{"formula": "single O adatom on the Pd(100) surface", "xc": "RPBE", "remark": "not checked against measurements; the slab's magnetism may be an artefact", "adatom adsorption energy E_ads (gas-phase atom as zero, negative if bound) [eV]": -3.741}
{"formula": "single Al adatom on the Fe(100) surface", "xc": "r²SCAN+rVV10", "remark": "this method missed its lab check on metal adatoms", "adatom adsorption energy E_ads (gas-phase atom as zero, negative if bound) [eV]": -4.001}
{"formula": "Os_1 on clean RuAl(110)", "xc": "r²SCAN+rVV10", "remark": "this method missed its lab check on metal adatoms; the slab's magnetism may be an artefact", "adatom adsorption energy E_ads (gas-phase atom as zero, negative if bound) [eV]": -6.151}
{"formula": "a single Cu adatom on Co(0001) with a quarter monolayer of Cl", "xc": "r²SCAN+rVV10", "remark": "this method missed its lab check on metal adatoms; a lower site may have been missed; the adatom is metastable, as it's lower once it enters or rearranges the surface; the added element's arrangement is assumed", "adatom adsorption energy E_ads (gas-phase atom as zero, negative if bound) [eV]": -3.015}
{"formula": "one gold atom adsorbed on a 1T-phase PtS2 monolayer", "xc": "rev-vdW-DF2", "remark": "the same calculation in r2SCAN+rVV10 missed its lab check on metal adatoms", "adatom adsorption energy E_ads (gas-phase atom as zero, negative if bound) [eV]": -1.296}
{"formula": "single Ta adatom on the Hf(0001) surface", "xc": "DFT-PBEsol", "remark": "the same calculation in r2SCAN+rVV10 missed its lab check on metal adatoms", "adatom adsorption energy E_ads (gas-phase atom as zero, negative if bound) [eV]": -6.330}
{"formula": "isolated Mg atom on pristine Pnma-NiSi(010) (b < a, c)", "xc": "rev-vdW-DF2", "remark": "the same calculation in r2SCAN+rVV10 missed its lab check on metal adatoms; probably depends on the cell's size; the thin slab distorts; the surface is metastable, as it has a lower form", "adatom adsorption energy E_ads (gas-phase atom as zero, negative if bound) [eV]": -2.221}
{"formula": "single Ta adatom on monolayer h-BN under 1.5% of biaxial tension", "xc": "DFT-PBEsol", "remark": "the same calculation in r2SCAN+rVV10 missed its lab check on metal adatoms; functionals disagree on its spin", "adatom adsorption energy E_ads (gas-phase atom as zero, negative if bound) [eV]": -1.260}
{"formula": "a single Na adatom on bare AlN(10-10)", "xc": "DFT-PBEsol", "remark": "the same calculation in r2SCAN+rVV10 missed its lab check on metal adatoms", "adatom adsorption energy E_ads (gas-phase atom as zero, negative if bound) [eV]": -1.353}
{"formula": "single Si adatom on the Al(100) surface", "xc": "DFT-PBEsol", "remark": "not checked against measurements", "adatom adsorption energy E_ads (gas-phase atom as zero, negative if bound) [eV]": -4.812}
{"formula": "Cr_1 on clean InP(110)", "xc": "HSE06+D3(BJ)//r²SCAN+rVV10", "remark": "the same calculation in r2SCAN+rVV10 missed its lab check on metal adatoms; the adatom is metastable, as it's lower once it enters or rearranges the surface; it lies within the top layers, so is no ordinary adatom", "adatom adsorption energy E_ads (gas-phase atom as zero, negative if bound) [eV]": -2.127}
{"formula": "single Ag adatom on 3% biaxially tensile-strained Cu(100)", "xc": "RPBE", "remark": "the same calculation in r2SCAN+rVV10 missed its lab check on metal adatoms", "adatom adsorption energy E_ads (gas-phase atom as zero, negative if bound) [eV]": -1.937}
{"formula": "single C adatom on the Ag(110) surface", "xc": "DFT-PBEsol", "remark": "not checked against measurements; the adatom is metastable, as it's lower once it enters or rearranges the surface", "adatom adsorption energy E_ads (gas-phase atom as zero, negative if bound) [eV]": -4.394}
{"formula": "a single Co adatom on two layers of pseudomorphic Ir on Rh(111)", "xc": "DFT-PBEsol", "remark": "the same calculation in r2SCAN+rVV10 missed its lab check on metal adatoms; the added element's arrangement is assumed", "adatom adsorption energy E_ads (gas-phase atom as zero, negative if bound) [eV]": -4.685}
{"formula": "single Ga adatom on the Zn(0001) surface", "xc": "r²SCAN+rVV10", "remark": "this method missed its lab check on metal adatoms", "adatom adsorption energy E_ads (gas-phase atom as zero, negative if bound) [eV]": -2.001}
{"formula": "Ni/ML-WS2 (single adatom) at 1.5% biaxial tension", "xc": "DFT-PBEsol", "remark": "the same calculation in r2SCAN+rVV10 missed its lab check on metal adatoms", "adatom adsorption energy E_ads (gas-phase atom as zero, negative if bound) [eV]": -3.855}
{"formula": "single Zn adatom on the Mo(100) surface", "xc": "r²SCAN+rVV10", "remark": "this method missed its lab check on metal adatoms; the slab's magnetism may be an artefact", "adatom adsorption energy E_ads (gas-phase atom as zero, negative if bound) [eV]": -2.421}
{"formula": "single In adatom on one-layer WSe2", "xc": "DFT-PBEsol", "remark": "the same calculation in r2SCAN+rVV10 missed its lab check on metal adatoms", "adatom adsorption energy E_ads (gas-phase atom as zero, negative if bound) [eV]": -0.976}
{"formula": "one lead atom adsorbed on a 1T-phase SnS2 monolayer", "xc": "DFT-PBEsol", "remark": "the same calculation in r2SCAN+rVV10 missed its lab check on metal adatoms", "adatom adsorption energy E_ads (gas-phase atom as zero, negative if bound) [eV]": -2.810}
{"formula": "a single Al adatom on monolayer 1T-ZrS2", "xc": "r²SCAN+rVV10", "remark": "this method missed its lab check on metal adatoms; may depend on the cell and k-mesh", "adatom adsorption energy E_ads (gas-phase atom as zero, negative if bound) [eV]": -2.708}
{"formula": "Na_1 on clean GaN(10-10)", "xc": "rev-vdW-DF2", "remark": "the same calculation in r2SCAN+rVV10 missed its lab check on metal adatoms", "adatom adsorption energy E_ads (gas-phase atom as zero, negative if bound) [eV]": -1.649}
{"formula": "isolated Ru adatom on one pseudomorphic Ru layer grown on W(110)", "xc": "r²SCAN+rVV10", "remark": "this method missed its lab check on metal adatoms; the slab's magnetism may be an artefact; the clean slab's structure differs between functionals; the added element's arrangement is assumed", "adatom adsorption energy E_ads (gas-phase atom as zero, negative if bound) [eV]": -7.777}
{"formula": "a single Cu adatom on Re(0001)", "xc": "RPBE", "remark": "the same calculation in r2SCAN+rVV10 missed its lab check on metal adatoms", "adatom adsorption energy E_ads (gas-phase atom as zero, negative if bound) [eV]": -2.898}
{"formula": "one fluorine atom adsorbed on a 1T-phase PtSe2 monolayer", "xc": "DFT-PBEsol", "remark": "not checked against measurements", "adatom adsorption energy E_ads (gas-phase atom as zero, negative if bound) [eV]": -2.562}